Simulation summary

Task: estimate the r2SCAN meta-GGA result for ZrPbSi3Ge5 [Imm2, no. 44] (remark: doubtful: the cell and its end members may not have kept one structure).
Answer: energy of mixing from Pb2Si3Ge5 and Zr2Si3Ge5 in the I-4m2 structure 1.189 meV/atom